{"compound": "elementary step N₂H₄* → NH₂NH* + H* on C₆H₆-covered Mo(110) with 1.1 preadsorbed C₆H₆ per nm²", "system": "in-plane cell area 1.75 nm²", "method": "RPBE//rev-vdW-DF2", "remark": "not checked against measurements", "ΔE_r (each adsorbed species calculated separately) [eV]": -1.27}